DFT results

cobalt nickel silicide (CoNiSi4) (space group #123) by DFT (r2SCAN) => position of the reflectivity dip 720 nm, reflectance at the dip minimum 26 %
francium rubidium iodide (FrRb3I4) (space group #65) by hybrid DFT (HSE06) => calculated band gap Eg 4.77 eV
Zr-Ru-Pt-In compound ZrRuPtIn (space group #119) by DFT (r2SCAN) => reflectance at a wavelength of 450 nm 54 %, reflectance at a wavelength of 550 nm 53 %, reflectance at a wavelength of 633 nm 52 %, reflectance at a wavelength of 650 nm 52 %
Ge2Ni8Si (space group #12) by DFT (r2SCAN) => g(EF) 0.66 per eV per atom
Ag-Al compound Ag2Al13 (space group #2) by DFT (r2SCAN) => B0 94 GPa
Ba2Co5P4 (space group C2/m) by DFT (r2SCAN) => average net Bader charge per Ba atom 1.25 e, average net Bader charge per Co atom 0.11 e, average net Bader charge per P atom -0.76 e
GeMnTe3 (space group #148) by hybrid DFT (HSE06) => calculated band gap in one spin channel 1.38 eV
Gd4Zr3O12 (space group P-1) by DFT (r2SCAN) => shear modulus 77.5 GPa, E 201 GPa, lateral contraction ratio ν 0.30, theoretical density 6.99 g/cm^3, bulk modulus under hydrostatic loading 165 GPa, AU 0.22
CoF6RbSb (space group #143) by r2SCAN+U => mean Bader basin volume V_Bader of Rb 26.4 Å3, mean Bader basin volume V_Bader of Co 9.9 Å3, mean Bader basin volume V_Bader of Sb 19.4 Å3, mean Bader basin volume V_Bader of F 15.8 Å3
ScMg4 (space group R-3m) by DFT (r2SCAN) => volume 23.3 A^3/atom
Mn3NiO24P6Sn2 (space group #1) by r2SCAN+U => calculated min. direct gap 0.40 eV, calculated band gap with SOC 0.38 eV
Ta-Zn-Ga compound TaZnGa2 (space group #119) by DFT (r2SCAN) => elastic tensor component C11 236 GPa, elastic tensor component C12 149 GPa, elastic tensor component C13 63.9 GPa, elastic tensor component C33 251 GPa, elastic tensor component C44 89.7 GPa, elastic tensor component C66 160 GPa